[optB88-vdW//rev-vdW-DF2] RhCl adsorbed on Rh(111) precovered with 7.9 O per nm², 1.01 nm² cell (remark: the same calculation in rev-vdW-DF2 missed its lab check on clean surfaces; the layer rearranges into a higher form than its reference, and a lower one may exist; the search may have missed a lower arrangement of the layer): ΔE_f (vs. Rh(s), HCl(g), H2(g)) = 0.87 eV, ΔΔE_ads vs. clean surface (positive = weaker binding) = 0.74 eV
[HSE06 (relaxed in HSE06)] a-In-Ga-O (In:Ga = 1:2) containing an O_i defect, at a site where it rests at charge 0 as a peroxide ion, with O bonded to Ga at 1.83 Å, In at 2.26 Å, and O bonded to In at 2.14 Å, In at 2.45 Å, Fermi level at the conduction band minimum, against ½O2 (remark: a learned potential made the glass; not checked against measurements, and a related check on crystals missed; one site in one model): ΔE_f (charge 0) = 0.98 eV
[r2SCAN+rVV10//rev-vdW-DF2] adsorbed COOH on Si-terminated Mo5Si3(110) (remark: the same calculation in rev-vdW-DF2 missed its lab check): formation energy referenced to gas-phase H2O, CH4 and H2 = 1.37 eV
[HISS] interstitial F in amorphous InGaZnO4 (cooling rate of 270 × 10¹² K/s), at a site where it rests at charge -1 as a fluoride ion, with F bonded to Ga at 1.97 Å, Ga at 2.03 Å, Fermi level at the conduction band minimum, against ½F2 (remark: a learned potential made the glass; not checked against measurements; one site in one model): ΔE_f (charge -1) = -4.06 eV